{"formula": "monoclinic Mo1 N6 Sc5", "sg": "C2/m", "xc": "DFT-r2SCAN", "energy of formation [eV per atom]": -1.90}
{"formula": "orthorhombic Ni3 Ru1 Si2", "sg": "Pmc2₁", "xc": "DFT-r2SCAN", "energy of formation [eV per atom]": -0.54}
{"formula": "orthorhombic Ga3 Ti4 Zn1", "sg": "Fmmm", "xc": "DFT-r2SCAN", "energy of formation [eV per atom]": -0.47}
{"formula": "monoclinic As3 N1 Sn2 Zn2", "sg": "C2", "xc": "DFT-r2SCAN", "energy of formation [eV per atom]": -0.13}
{"formula": "tetragonal As2 La1 Rh2", "sg": "P4/nmm", "xc": "DFT-r2SCAN", "energy of formation [eV per atom]": -1.07}
{"formula": "cubic In1 Pd2 Ti1", "sg": "Fm-3m", "xc": "DFT-r2SCAN", "energy of formation [eV per atom]": -0.62}
{"formula": "monoclinic La1 N3 Ta1", "sg": "P2₁/c", "xc": "DFT-r2SCAN", "energy of formation [eV per atom]": -1.37}
{"formula": "hexagonal Hf5 Sn4", "sg": "P6₃/mcm", "xc": "DFT-r2SCAN", "energy of formation [eV per atom]": -0.44}